DFT results

Task: estimate the GGA-PBEsol result for the Sc_Cu^0 defect in intermetallic ScNi4Cu [F-43m] (calculated in a cell of 24 atoms).
Answer: DOS near E_F (about ±0.4 eV) 0.842 states/eV per atom

Task: estimate the HSE result for the V_O^0 defect in MgScNO [P4/mmm] (calculated in a cell of 32 atoms) (remark: doubtful).
Answer: calculated widest band gap in the vicinity of the Fermi level 0.909 eV

Q: What does HSE give for titanium zinc nitride (Ti4ZnN3) [P63/mmc]?
A: The DOS near E_F (about ±0.4 eV) is 0.347 states/eV per atom.

Task: estimate the DFT-LDA result for intermetallic Ca3Mg4 [P63/m] (remark: doubtful: it includes the strain energy of another functional's geometry).
Answer: heat of formation -0.02 eV atom⁻¹

Q: What does HSE give for La2Co2GeSi [P4mm] (remark: doubtful: it relaxed to a cell whose proportions differ from the given one's by over 8%)?
A: The volume is 21.6 Å3/atom.

Q: What does DFT-LDA give for Ni substituting for Co in ScCo2ZnGe2 [P-3m1] (1 in 12) (remark: doubtful: it includes the strain energy of another functional's geometry)?
A: The energy of substitution is -0.16 eV.

Task: estimate the r²SCAN result for the (001) surface of TaW4Mo [P21/m] (15.5 Å film).
Answer: WF 3.89 eV

Q: What does WC give for the (100) surface of Cu2MnSiS4 [I-42m] (5.3 Å film)?
A: The magnetization M is 0.62 μB/atom.

Q: What does HISS give for the (100) surface of Y5P4S [I4/m] (8.8 Å film)?
A: The DOS near E_F (about ±0.2 eV) is 0.202 states/eV per atom.

Task: estimate the OFR2 result for hafnium tin oxide (HfSnO4) [Pnc2] (remark: doubtful).
Answer: m_h* (harmonic average over directions) 2.297 m0

Q: What does HSE give for the V_Y^0 defect in magnesium yttrium scandium carbide (MgY2ScC) [P4/mmm] (relative to the pure elements, supercell of 30 atoms) (remark: doubtful: it includes the strain energy of another functional's geometry)?
A: The E_form is 3.87 eV.

Q: What does r²SCAN give for intermetallic VCrFe2 [F-43m] (remark: doubtful)?
A: The heat of formation is 0.13 eV atom⁻¹.